Computed values

wurtzite AlN (P63mc), C on Al's site, charge -2, spin 1/2, about Cs symmetry, nucleus: Al with 4 N at 1.83 to 1.91 Å, 4.39 Å from the atom with the most spin | HSE06 (remark: this charge is never the stable one; the isotropic part lacks core polarization) | ²⁷Al Fermi contact coupling A_iso: 7.40 MHz | ²⁷Al anisotropic hyperfine constant b (A∥ = a + 2b): 0.71 MHz
Au self-diffusion along the Σ7 (321)[-111] symmetric tilt grain boundary in fcc Au | RPBE (remark: the same calculation in r2SCAN missed its lab check) | activation enthalpy of diffusion in the [-111] direction, including any defect formation enthalpy: 0.40 eV | activation enthalpy of diffusion in the [1-45] direction, including any defect formation enthalpy: 0.59 eV
gas-phase reaction AlH(CH3)I → AlHI + CH3 | a collision-limit estimate on CCSD(T)//PBE0-D3(BJ) with Lindemann falloff (remark: not checked against measurements) | decadic logarithm of the maximum rate coefficient in s⁻¹ at 300 °C in 100 Pa of N2: -13.9
fluorinated ZrO2(001) (monoclinic), 7.5 bridging F nm⁻², after adsorption of 1.9 HF nm⁻², cell area 1.07 nm² | r²SCAN+rVV10 | initial mean Bader charge of surface Zr later bonded to 1 added F: 2.69 e | mean net atomic charge (Bader) after modification, surface Zr with 1 added F neighbors: 2.79 e | avg. length of intact Zr–F/Zr–O back bonds, before modification, surface Zr binding 1 added F: 2.087 Å | bond distance averaged over the intact back bonds from surface Zr carrying 1 added F to its F and O neighbors, after modification: 2.166 Å
substitutional Cl at the Rh site of the Σ5 (310)[001] symmetric tilt grain boundary in CsCl-type RhAl, site of lowest segregation energy, one solute atom per 0.84 nm² | r2SCAN | solute-to-nearest-Rh distance for the Cl solute: 2.32 Å | solute-to-nearest-Al distance for the Cl solute: 2.34 Å | Bader charge of the Cl solute: -0.88 e | V_Vor(Cl solute): 16.3 Å3
amorphous InGaZnO4 of low density (4.75 g/cm³), Ga atom (neighbours O at 1.83, 1.84 and 1.85 Å; H at 1.59 Å; nearest metal Zn at 2.96 Å; 1.59 Å from the defect) at an O vacancy holding one H (charge -1; as H on metal; the missing O was bonded to 1 In, 2 Ga and 1 Zn; nearest metals Ga at 1.9 Å, Ga at 2.2 Å, In at 2.3 Å, Ga at 2.9 Å and Zn at 3.0 Å) | LAK on r²SCAN geometries (remark: such values missed their lab check; a learned potential made the glass; metals trap two of the electrons, and in HSE06 such forms are almost never as stable as charge +1) | ⁷¹Ga quadrupole coupling constant (C_Q): 7.9 MHz | asymmetry ηQ of the quadrupole coupling tensor: 0.23
amorphous In-Ga-Zn-O (In:Ga:Zn = 3:2:1), Ga atom (neighbours O at 1.84, 1.84 and 1.88 Å; H at 1.59 Å; nearest metal Ga at 3.00 Å; 1.59 Å from the defect) at an O vacancy holding two H (charge 0; as two H on metals; the missing O was bonded to 2 In, 1 Ga and 1 Zn; nearest metals Zn at 1.9 Å, Ga at 2.1 Å, In at 2.5 Å, In at 3.1 Å and In at 3.6 Å) | HSE06 on r²SCAN geometries (remark: such values missed their lab check; a learned potential made the glass) | ⁷¹Ga quadrupole coupling constant (C_Q): 26.2 MHz | asymmetry ηQ of the quadrupole coupling tensor: 0.28
Pd5ZnP (P4/mmm), r2SCAN structure | HSE06 + Boltzmann transport with a constant relaxation time (remark: the same calculation in r2SCAN missed its lab check on Hall coefficients for a constant mean free path) | initial slope dρ_H/dB of the ordinary Hall resistivity for B ∥ a at 295 K (negative if electron-like): 1.66 ×10⁻¹⁰ m³/C | low-field ordinary Hall coefficient RH at 295 K for B ∥ c: -2.17 ×10⁻¹⁰ m³/C | ordinary RH at 295 K (low-field limit, directional average, negative if electron-like): 0.379 ×10⁻¹⁰ m³/C
oxidation of the Ga–As bond in the GaAs cluster model Ga(OH)2(H2O)-AsH2 by H2O2 in aqueous solution, 4 additional explicit water molecules, 1 M etchant, stepwise oxidation | LC-ωPBE-D3(BJ)/SMD//B3LYP-D4 (remark: this method missed its lab check; the change with temperature is unreliable; the metal has fewer neighbors than in many solids, so may react far more easily than its film; the metal may hold too few waters; ωB97M-V's barriers on metals are below measured ones) | log10 k (Eyring, per bond, k in s⁻¹, 80 °C, 1 M etchant): -6.7
the gas-phase dissociative electron attachment e⁻ + PHCl → PH + Cl⁻ | PBE0-D3(BJ)//ωB97X-D3(BJ) (remark: not checked against measurements) | thermochemical threshold at 0 K: -0.14 eV
CH3N(CH2)CH3 adsorbed on Ir(111) | RPBE//rev-vdW-DF2 (remark: the same calculation in rev-vdW-DF2 missed its lab check) | formation energy relative to CH4(g), NH3(g) and H2(g): 3.22 eV
molybdenum phosphide (P-6m2), freestanding (0001) thin film (t = 1.75 nm), 11 atomic planes, Mo termination on each side, ordered H adsorption on the top surface at 5.5 atoms nm⁻², [1-100] transport at 300 K | PBEsol + non-self-consistent spin-orbit coupling on rescaled r²SCAN geometries (remark: not checked against measurements) | width-normalised Sharvin conductance GSh/W: 13.4 G₀/nm | specific ballistic conductance Gb/A: 0.596 ×10¹⁵ S/m² | ballistic G/A as a fraction of the bulk value: 0.963 | conductivity normalised by its bulk value at the same constant τ: 0.581 | G_bal/G_bal,clean along the same crystal direction: 0.960
e + IrFCl3 → Cl + IrFCl2+ + 2e (dissociative ionization, gas phase) | r²SCAN-D4//ωB97X-D3(BJ) (remark: not checked against measurements; a ground state's spin is unsure) | thermochemical threshold at 0 K: 12.40 eV
Ge–Ge bond rupture on H2F3⁻ attack in aqueous medium (germanium represented by the cluster Ge(GeH3)(OH)2–GeH3), 3 additional explicit water molecules, 1 M etchant, associative mechanism | ωB97M-V/C-PCM//B3LYP-D4 (remark: this method missed its lab check) | G(product complex) − G(separated reactants) at 25 °C: 5.3 kJ/mol
pristine W(110), reaction [S]* + Mo(CO)6 → [S]Mo(CO)5* + CO at a full inhibitor layer of benzenethiol (bound by PhSH → C6H5* + S* + ½ H2; 2.0 per nm²), supercell area 1.48 nm², p_gas = 10 Pa | transition-state theory on optB88-vdW//r²SCAN+rVV10 (remark: not checked against measurements; from a constrained structure, not a true saddle; with estimated vibrations) | lg(r_net / s⁻¹) per site, competing pathways excluded, T = 150 °C: 0.7 | lg(r_net / s⁻¹) per site, competing pathways excluded, T = 250 °C: 0.1 | lg(r_net / s⁻¹) per site, competing pathways excluded, T = 350 °C: 0.4
bare Ru(0001), reaction [C4H9S]* + HfCp(OMe)3 → OMe* + [C4H9S]Hf(C5H5)(OMe)2 (HfCp(OMe)3 = (cyclopentadienyl)trimethoxohafnium) at a full inhibitor layer of butanethiol (bound by BuSH → C4H9S* + ½ H2; 5.7 per nm²), 1.57 nm² cell, gas at 10 Pa | transition-state theory on rev-vdW-DF2//r²SCAN+rVV10 (remark: not checked against measurements; from a constrained structure, not a true saddle; the final products' energy is unknown; with estimated vibrations) | lg(r_net / s⁻¹) per site, competing pathways excluded, T = 150 °C: -81.6 | lg(r_net / s⁻¹) per site, competing pathways excluded, T = 250 °C: -67.2 | lg(r_net / s⁻¹) per site, competing pathways excluded, T = 350 °C: -57.4